- Ni4In (space group I4/m): r²SCAN field gradient Vzz (Ni) 0.68 ×10²¹ V/m², field gradient's asymmetry (Ni) 0.60, quadrupole coupling size (Ni) 2.65 MHz, highest NQR line (Ni) 1.40 MHz, field gradient Vzz (In) 0.74 ×10²¹ V/m², field gradient's asymmetry (In) 0.00
- YBi3Cr4O12 (space group Pm): r2SCAN+U field gradient Vzz (Y) -5.81 ×10²¹ V/m², field gradient's asymmetry (Y) 0.19
- Mg15Zr (space group P-6m2): r²SCAN field gradient Vzz (Zr) 2.55 ×10²¹ V/m², field gradient's asymmetry (Zr) 0.00, quadrupole coupling size (Zr) 10.8 MHz, highest NQR line (Zr) 3.25 MHz
- CaCo5As3 (space group Cmcm): r²SCAN field gradient Vzz (Ca) 0.15 ×10²¹ V/m², field gradient's asymmetry (Ca) 0.20, quadrupole coupling size (Ca) 0.145 MHz, highest NQR line (Ca) 0.031 MHz
- BaYCuTeSe2 (space group Cmcm): r2SCAN+rVV10 field gradient Vzz (Se) 9.18 ×10²¹ V/m², field gradient's asymmetry (Se) 0.26
- Ti3GeO8 (space group C222): r²SCAN field gradient Vzz (Ge) -0.123 ×10²¹ V/m², field gradient's asymmetry (Ge) 0.20, quadrupole coupling size (Ge) 0.583 MHz, highest NQR line (Ge) 0.097 MHz
- Ba6Rh2Pd (space group P-31m): r²SCAN field gradient Vzz (Pd) 0.56 ×10²¹ V/m², field gradient's asymmetry (Pd) 0.00, quadrupole coupling size (Pd) 8.98 MHz, highest NQR line (Pd) 2.69 MHz
- Rh2Pt5Cu2 (space group C2/m): r²SCAN field gradient Vzz (Rh) -1.55 ×10²¹ V/m², field gradient's asymmetry (Rh) 0.45, field gradient Vzz (Cu) 1.51 ×10²¹ V/m², field gradient's asymmetry (Cu) 0.10, quadrupole coupling size (Cu) 8.02 MHz, highest NQR line (Cu) 4.02 MHz
- Ag2ZnI3Br (space group Pmn2_1): r2SCAN+rVV10 field gradient Vzz (Br) 18.5 ×10²¹ V/m², field gradient's asymmetry (Br) 0.72, quadrupole coupling size (Br) 138 MHz, highest NQR line (Br) 74.9 MHz
- CsErGeSe3 (space group P2_1/m): r2SCAN+rVV10 field gradient Vzz (Cs) -8.08 ×10²¹ V/m², field gradient's asymmetry (Cs) 0.62, quadrupole coupling size (Cs) 0.670 MHz, highest NQR line (Cs) 0.138 MHz, field gradient Vzz (Ge) -8.42 ×10²¹ V/m², field gradient's asymmetry (Ge) 0.31
- BaNbO2N (space group P4mm): r²SCAN field gradient Vzz (N) -3.33 ×10²¹ V/m², field gradient's asymmetry (N) 0.00, quadrupole coupling size (N) 1.65 MHz, highest NQR line (N) 1.23 MHz
- Sr2LaPaAs4 (space group P2/m): r2SCAN+rVV10 field gradient Vzz (La) 4.52 ×10²¹ V/m², field gradient's asymmetry (La) 0.52, quadrupole coupling size (La) 22.5 MHz, highest NQR line (La) 4.69 MHz